SiTe2 in I-42d
functional: HSE
electronic permittivity: 7.74
refractive index: 2.78
birefringence: 0.024
reflectance below the gap: 0.222
electronic polarisability: 16.4 Å³ per formula unit

Fe5O8 in C2/m
functional: r2SCAN+U
remark: without LO-TO splitting
top optical phonon: 732 cm-1